First-principles data

With harmonic transition-state theory on RPBE//rev-vdW-DF2, we obtain for CH₃CH₂I* → CH₃CHI* + H* on Ru(0001) precovered with 1.3 hfac nm⁻² (1.59 nm² cell, hfac: hexafluoroacetylacetonate) (remark: only an estimate, as no saddle converged; further bonds break past the saddle) a log10 of the forward rate constant in s⁻¹ at 200 °C of 3.2, a log10 of the forward rate constant in s⁻¹ at 300 °C of 4.8, a log10 of the forward rate constant in s⁻¹ at 400 °C of 6.0 and a log10 k_b (s⁻¹ per site, unit coverages) at 300 °C of 6.8. Calculations on the reaction Ir(EtCp)(chd)* → Ir(cyclo[C(CHCH3)CHCHCHCH])(chd)* + H* on Ir(211) precovered with 1.6 (EtCp) per nm² (1.82 nm² cell, chd: 1,3-cyclohexadiene) with harmonic transition-state theory on RPBE//rev-vdW-DF2 (remark: an adsorbate's ring lies on the surface, and has nearly left its metal; may be too fast, as any rise to the separated fragments isn't counted; the reactant is unbound in this method, so this means little) yield a log10 of the forward rate constant in s⁻¹ at 200 °C of 1.1, a log10 of the forward rate constant in s⁻¹ at 300 °C of 3.1 and a log10 of the forward rate constant in s⁻¹ at 400 °C of 4.5. Calculations on Mo(acac)3* -> Mo(CH₃C(O)CC(CH₃)O)(acac)2* + H* on Mo(110), B precoverage 24.0 per nm² (1.75 nm² cell, acac: acetylacetonate) with harmonic transition-state theory on r2SCAN+rVV10//rev-vdW-DF2 (remark: the same calculation in rev-vdW-DF2 missed its lab check on clean surfaces' barriers; the search may have missed a lower arrangement of the layer; may be too fast, as any rise to the separated fragments isn't counted) yield a log10 of the forward rate constant in s⁻¹ at 200 °C of 3.9, a log10 of the forward rate constant in s⁻¹ at 300 °C of 5.5, a log10 of the forward rate constant in s⁻¹ at 400 °C of 6.7 and a log₁₀ of the surface reaction probability per collision from the gas phase at 300 °C of -1.4. With harmonic transition-state theory on rev-vdW-DF2, we obtain for HCOOH* dissociation to CHOH* and O* on Rh(211) with 1.7 preadsorbed methylcyclopentadienyl groups per nm² (1.78 nm² of surface per periodic cell) (remark: this method missed its lab check on clean surfaces' barriers; the layer has a lower arrangement that the search missed) a log10 of the forward rate constant in s⁻¹ at 200 °C of 3.2, a log10 of the forward rate constant in s⁻¹ at 300 °C of 4.7, a log10 of the forward rate constant in s⁻¹ at 400 °C of 5.8 and a log10 k_b (s⁻¹ per site, unit coverages) at 300 °C of 3.3.